Simulation summary

We ran r2SCAN+rVV10 on TiIrGe in Pnma and found that its N(E) within ~0.4 eV of EF is 0.640 states/eV per atom.

When CsSnSb in No. 156 is calculated with HSE06, the calculated largest eigenvalue gap in the neighborhood of the Fermi level is 0.436 eV and the calculated gap between the highest occupied and lowest unoccupied levels is 0.436 eV.

When ordered W₀.₇₅Mo₀.₂₅C in No. 44 is calculated with PBEsol, the ΔEf is -0.24 eV atom⁻¹.

When the (100) surface of ScAuAg in No. 129 (8.8 Å thick) is calculated with WC, the N(E) within ~0.2 eV of EF is 0.585 states/eV per atom.

When the neutral F self-interstitial (Fᵢ) in InCrGaF₆ in No. 5 (simulation box of 27 atoms) is calculated with r2SCAN+rVV10, the total spin moment ms of the cell is 11 μ_B and the max. atomic spin moment ms is 3.284 μ_B.

When neutral antisite Al on the Cu sublattice (AlCu) in Ni₃CuAl₄ in No. 229 (simulation box of 32 atoms) is calculated with r2SCAN+rVV10, the N(E) within ~0.4 eV of EF is 0.298 states/eV per atom.

We ran TM on the (100) surface of Ca₄Sb₂N in No. 139 (11.8 Å thick) and found that its work function is 3.69 eV.

When the (001) surface of NaCl-type thorium mononitride (10.2 Å thick) is calculated with PET-OMat-S (machine-learned potential), the surface formation energy is 0.93 J m-2.

When V₄C₂PS in No. 187 is calculated with HSE06, the N(E) within ~0.4 eV of EF is 0.416 states/eV per atom.

We ran LDA on RbAlS₂ in No. 40 and found that its electron effective mass m* is 0.35 m₀.

We ran r2SCAN on Nb₁₅In in No. 221 and found that its cell parameter a is 6.633 angstrom.

When the (100) surface of AcOCl in P4/nmm (10.5 Å film) is calculated with optPBE-vdW, the ionization potential (IP) is 5.35 eV.

When Ge substituting for Si (3-fold site) in CeCoSi2 in Cmcm (1 in 16) is calculated with r2SCAN, the substitutional energy is 0.09 eV.

When neutral antisite Ta on the Mn sublattice (TaMn) in Ta₃Mn in No. 223 (manganese-rich, 32 atoms/cell) is calculated with HSE06 (remark: doubtful: it includes the strain energy of another functional's geometry), the formation energy is -2.22 eV.

We ran PBEsol on HgZn5S4Te2 in R3 and found that its cell parameter a is 6.935 angstrom and its c-axis length is 19.78 angstrom.

We ran r2SCAN on Sb at the Te position (SbTe) (site 2 of 3) in Mg₂Cd₃Se₂Te₃ in No. 8 (site fraction 1/9) and found that its calculated largest eigenvalue gap in the neighborhood of the Fermi level is 1.235 eV and its calculated gap between the highest occupied and lowest unoccupied levels is 0.000 eV.

When MgHfTiO5 in Cmc21 is calculated with HSE06, the calculated energy band gap is 4.93 eV.

We ran HSE06 on Mg at the Zn position (MgZn) (next to 1 S and 3 Se) in Cd₂Zn₃SSe₄ in No. 5 (site fraction 1/9) and found that its calculated largest eigenvalue gap in the neighborhood of the Fermi level is 2.118 eV and its calculated gap between the highest occupied and lowest unoccupied levels is 2.118 eV.

When neutral antisite Ir on the Zn sublattice (IrZn) in YIrZn₄ in No. 216 (simulation box of 24 atoms) is calculated with r2SCAN, the average outward displacement of the defect's nearest neighbors is 0.009 angstrom and the greatest distance moved by any host atom is 0.151 angstrom.

We ran r2SCAN on tetragonal strontium molybdate and found that its calculated largest eigenvalue gap in the neighborhood of the Fermi level is 4.163 eV and its calculated gap between the highest occupied and lowest unoccupied levels is 4.163 eV.

We ran LDA on ScAlInGaO₆ in No. 146 and found that its calculated energy band gap is 3.30 eV.

We ran PBEsol on the (110) surface of Nb₂Te in No. 12 (10.2 Å thick) and found that its N(E) within ~0.2 eV of EF is 0.695 states/eV per atom.

We ran PET-OMat-S+D3(BJ) (machine-learned potential) on Bi at the Ti position (BiTi) in MgTiTa₂O₈ in No. 5 (site fraction 1/4) and found that its substitutional energy is 6.84 eV.

We ran rev-vdW-DF2 on a sheet of NbW3S8 in Pm (2 layers) and found that its work function is 5.83 eV.